With r²SCAN, we obtain for RePt2 (Immm) a cell volume per atom of 15 A^3/atom. With rev-vdW-DF2, we obtain for LiFeP (P4/nmm, tetragonal) a cell volume per atom of 13 A^3/atom.